Calculations on the 197Au Mössbauer spectrum of HoAu2Si2 (I4/mmm) with r2SCAN meta-GGA yield a ΔE_Q(Au) of -1.29 mm/s, an electric field gradient (EFG) V_zz at gold nuclei of -12.1 ×10²¹ V/m² and a η_Q(Au) of 0.00.

Calculations on 197Au Mössbauer spectroscopy of AuTl2Br5 (C2/m) with r²SCAN+rVV10 yield a ΔE_Q(Au) of 0.36 mm/s, an electric field gradient (EFG) V_zz at gold nuclei of 3.38 ×10²¹ V/m² and a η_Q(Au) of 0.07.

With r2SCAN meta-GGA, we obtain for the 197Au Mössbauer spectrum of MoPd5Au2 (I4/mmm) a ΔE_Q(Au) of 0.21 mm/s, an electric field gradient (EFG) V_zz at gold nuclei of 1.96 ×10²¹ V/m² and a η_Q(Au) of 0.16.

Calculations on 193Ir Mössbauer spectroscopy of IrRb4O5 (I4) with r2SCAN meta-GGA yield a ΔE_Q(Ir) of 9.15 mm/s, an electric field gradient (EFG) V_zz at iridium nuclei of 59.3 ×10²¹ V/m² and a η_Q(Ir) of 0.00.

Calculations on 197Au Mössbauer spectroscopy of Bi2AuRb3 (C2/c) with r²SCAN+rVV10 yield a ΔE_Q(Au) of -5.26 mm/s, an electric field gradient (EFG) V_zz at gold nuclei of -49.1 ×10²¹ V/m² and a η_Q(Au) of 0.24.

With r2SCAN meta-GGA, we obtain for 193Ir Mössbauer spectroscopy of IrBa2O3 (Immm) a ΔE_Q(Ir) of -2.07 mm/s, an electric field gradient (EFG) V_zz at iridium nuclei of -13.3 ×10²¹ V/m² and a η_Q(Ir) of 0.24.

Calculations on 197Au Mössbauer spectroscopy of AuCo8 (I4/mmm) with r2SCAN meta-GGA yield a ΔE_Q(Au) of 0.23 mm/s, an electric field gradient (EFG) V_zz at gold nuclei of 2.18 ×10²¹ V/m² and a η_Q(Au) of 0.00.

With r2SCAN meta-GGA, we obtain for 197Au Mössbauer spectroscopy of AuPtV6 (Pm-3) a ΔE_Q(Au) of 0.00 mm/s, an electric field gradient (EFG) V_zz at gold nuclei of 0.021 ×10²¹ V/m² and a η_Q(Au) of 0.00.

With r2SCAN meta-GGA, we obtain for 193Ir Mössbauer spectroscopy of Ir3Co3Mo2 (P-6m2) a ΔE_Q(Ir) of 0.04 mm/s.

With r2SCAN meta-GGA, we obtain for 197Au Mössbauer spectroscopy of AuCuZr2 (Pmma) a ΔE_Q(Au) of -1.46 mm/s, an electric field gradient (EFG) V_zz at gold nuclei of -12.9 ×10²¹ V/m² and a η_Q(Au) of 0.65.

Calculations on 193Ir Mössbauer spectroscopy of InCuIr2B (P4/mmm) with r2SCAN meta-GGA yield a ΔE_Q(Ir) of -4.14 mm/s, an electric field gradient (EFG) V_zz at iridium nuclei of -25.6 ×10²¹ V/m² and a η_Q(Ir) of 0.55.

Calculations on the 197Au Mössbauer spectrum of Sr2Au2Sn3 (Cmcm) with r2SCAN meta-GGA yield a ΔE_Q(Au) of -1.27 mm/s, an electric field gradient (EFG) V_zz at gold nuclei of -11.2 ×10²¹ V/m² and a η_Q(Au) of 0.65.

With r2SCAN meta-GGA, we obtain for 193Ir Mössbauer spectroscopy of Ga6IrY2 (C2/m) a ΔE_Q(Ir) of 1.25 mm/s, an electric field gradient (EFG) V_zz at iridium nuclei of 8.13 ×10²¹ V/m² and a η_Q(Ir) of 0.01.

Calculations on 193Ir Mössbauer spectroscopy of IrScGe (P-62m) with r2SCAN meta-GGA yield a ΔE_Q(Ir) of 1.75 mm/s, an electric field gradient (EFG) V_zz at iridium nuclei of 11.3 ×10²¹ V/m² and a η_Q(Ir) of 0.16.

Calculations on the 193Ir Mössbauer spectrum of Y3Mg3Ir2Ga (P-62m) with r2SCAN meta-GGA yield a ΔE_Q(Ir) of 2.04 mm/s, an electric field gradient (EFG) V_zz at iridium nuclei of 13.2 ×10²¹ V/m² and a η_Q(Ir) of 0.00.

With r2SCAN meta-GGA, we obtain for the 193Ir Mössbauer spectrum of Zr6IrGe2 (P-62m) a ΔE_Q(Ir) of 5.95 mm/s, an electric field gradient (EFG) V_zz at iridium nuclei of 38.6 ×10²¹ V/m² and a η_Q(Ir) of 0.00.